DFT results

## Ga₄AsP₃ (P4̄3m)
HSE06 hybrid DFT results
calculated smallest direct gap: 1.94 eV
calculated band gap with SOC: 1.88 eV
observed: GaP0.75As0.25 (alloy, F-43m): band gap = 2.12 eV (300 K, indirect, single-crystal epitaxial film, optical measurement)

## NaGe₂N₃ (Cmc2₁)
HSE06 hybrid DFT results
calculated smallest direct gap: 4.07 eV
calculated band gap with SOC: 3.95 eV